DFT results

AsB4P3 (P3m1) was studied in DFT-r2SCAN, where its V/N equals 12.2 Å³ per atom.